## Mo(110), with half a layer of O in threefold hollows (2×1), surface Mo atom (bonded to 2 O and 10 Mo, and to C of the adsorbate; 1.0 Å below the adsorbate-free surface's top heavy atom) beside intact adsorbed tricarbonyl(1,3-cyclohexadiene)ruthenium, coverage 0.89 per nm²
r2SCAN ΔSCF on r2SCAN+rVV10 geometries results
remark: its lab check passed, but had no case like this; at best metastable, as a reacted form is lower
Mo 3d5/2 BE (vs. EF, one-point calibration to experiment): 228.22 eV
ΔEB(Mo 3d5/2) relative to the substrate line: 0.33 eV
ΔBE_initial(Mo 3d5/2) vs. substrate peak: 0.39 eV
final-state contribution to the Mo 3d5/2 core-level shift relative to the substrate peak: -0.06 eV